Calculated properties

According to PBEsol, ordered Zr0.5Ti0.5O2 in Pmc21, #26 has a lattice constant a of 3.853 angstrom, a length of lattice vector b of 9.356 angstrom and a c of 6.126 angstrom.
At the HSE06 level, O substituting for F (next to 1 Co) in NaCoF4 in Cmmm (12.5% O) (remark: doubtful) shows a computed largest E_g near the Fermi energy of 3.614 eV.
According to r2SCAN, Hf6FeGa2 in P-62m has an average DOS within approximately ±0.4 eV of the Fermi level of 0.912 states/eV per atom.
According to r2SCAN, AlIn3BP5 in Cm has a m_e* of 0.34 m₀.
At the LDA level, a (100)-oriented surface of Al2CuTi in Pmn21, #31 (slab thickness = 8.2 Å) shows a surface formation energy of 1.88 J/m².
At the PBE+D3(BJ) level, a free-standing 2D crystal of ordered WSe1.5S0.5 in Cm, #8 (number of layers: 1) (remark: doubtful) shows an IP of 5.04 eV.
According to revPBE, Cu2HfSc in P4/mmm, #123 has an average DOS within approximately ±0.4 eV of the Fermi level of 0.978 states/eV per atom.
At the r2SCAN level, a (101)-oriented surface of B11 CuTi (slab thickness = 8.3 Å) shows a computed band gap E_g of 0.00 eV.
According to PBEsol, the (100) surface of Ta2Mo2CN in I-4m2 (4.3 Å film) has a computed band gap E_g of 0.00 eV.
According to LDA, Si substituting for Bi in IrInBi in F-43m (1 in 8) has a lattice constant a of 6.402 angstrom, an average bond length at the dopant site (4 nearest neighbors) of 2.529 angstrom and a ΔV_atom/V_atom of -2.165 %.
Measurements on the (110) surface of Ni (Fm-3m) find a work function of 5.04 eV (fcc, single crystal, (110) face, photoemission). At the LDA level, a (110)-oriented surface of gamma-nickel (slab thickness = 3.7 Å) shows a work function φ of 4.36 eV.
At the LDA level, a (100)-oriented surface of InNi2Sb in Pmn21, #31 (slab thickness = 3.8 Å) (remark: doubtful: it includes the strain energy of another functional's geometry) shows a surface formation energy of 1.12 J/m².
According to PBEsol, the (0001) surface of Fe3Sn in P63/mmc (4.3 Å film) has a work function φ of 4.60 eV.
According to LAK, a sheet of Sc2Ge2S5 has an IP of 6.33 eV.
At the HSE06 level, a (10-10)-oriented surface of hexagonal-diamond germanium (6.9 Å layer with hydrogen surface passivation) shows an electron affinity χ of 3.29 eV.
According to HSE06, the As_Se defect in Sn3S4Se2 in P-3m1, #164 (1 of 8 replaced) has a computed HOMO-LUMO gap of 0.000 eV and a largest local magnetic moment (spin contribution) of 0.234 μB.
At the WC level, a (110)-oriented surface of Ru2TaTi in P4/mmm, #123 (slab thickness = 6.5 Å) (remark: doubtful: it includes the strain energy of another functional's geometry) shows a surface formation energy of 2.70 J/m².
At the PBE level, the Zn_Cu defect (site 2 of 2) in PbCu2O2 in C2/c, #15 (25% Zn doping) (remark: doubtful) shows an average bond length at the dopant site (2 nearest neighbors) of 1.956 angstrom.
Measurements on SiO2 (amorphous) find an electron affinity of 0.9 eV (300 K, approximate). According to LDA, a (010)-oriented surface of silica (SiO2) in Pna21, #33 (slab thickness = 10.7 Å) has an electron affinity χ of 4.08 eV.
At the optB88-vdW level, the v_Sc× defect in ScMg2 in P63/mmc, #194 (magnesium-rich, 24 atoms/cell) (remark: doubtful: it includes the strain energy of another functional's geometry) shows a formation energy of 1.64 eV.
According to r2SCAN, a (0001)-oriented surface of scandium oxide (Sc2O3) in R-3c, #167 (slab thickness = 4.8 Å) has an IP of 4.09 eV.
At the rev-vdW-DF2 level, a free-standing 2D crystal of 2H graphite (carbon) (number of layers: 1) shows an average nearest-neighbor distance of 1.425 angstrom, a distance between the outermost atomic planes of 0.000 angstrom and a lattice constant a of 2.468 angstrom.
According to rev-vdW-DF2, the v_W× defect in MoWS3Te in P3m1, #156 (24-atom cell, chemical potentials of the pure elements) has a formation energy of 3.08 eV.
According to PBEsol, the Sb_Al× defect (site 2 of 2) in ordered In0.25Al0.75Sb in Amm2, #38 (supercell size: 32 atoms) has an average outward relaxation of the first-neighbor shell around the defect of 0.255 angstrom and a maximum change in position of a host atom of 0.279 angstrom.
At the WC level, rock-salt niobium carbide in Fm-3m, #225 shows an average DOS within approximately ±0.2 eV of the Fermi level of 0.359 states/eV per atom and an average v_F of 8.231 10⁵ m/s.
At the PBE level, WGeSi in I4mm shows a ΔH_f of -0.10 eV atom⁻¹.
At the PBEsol level, the v_S× defect in a sheet of zirconium disulfide (ZrS2) (supercell of 36 atoms at an in-plane biaxial strain of -0.75%) (remark: doubtful) shows a net spin magnetisation per cell of 0.474 μB and a largest local magnetic moment (spin contribution) of 0.022 μB.
According to PBE+D3, the (010) surface of Cd2SnO4 in Pbam (14.9 Å film) (remark: doubtful: it includes the strain energy of another functional's geometry) has a surface formation energy of 1.25 J/m².
At the PBEsol level, Ga2AlScO6 in Cm, #8 shows a m_e* of 0.34 m₀.
According to PBE, LiNaSiH6 in F-43m, #216 has a cell volume per atom of 9.7 Å^3/atom.
At the PBEsol level, a (11-20)-oriented surface of Cd3S2Se in P3m1, #156 (slab thickness = 6.4 Å) (remark: doubtful: it includes the strain energy of another functional's geometry) shows a surface formation energy of 0.49 J/m².
At the PBE level, a neutral Mo-on-S antisite in a sheet of MoS2 (36-atom cell) (remark: doubtful) shows an electron affinity χ of 4.49 eV.